First-principles data

## LiMgFeO3 (Imm2, no. 44), uniaxial strain ε = +0.75% along [001]
DFT (PBEsol) results
remark: doubtful: it relaxed to a cell whose proportions differ from the given one's by over 8%
electron band mass: 2.76 m_e

## C6H10F6N2Si (P2/c, no. 13), pressurized to 4 GPa
r2SCAN+D3(BJ) results
electron band mass: 1.74 m_e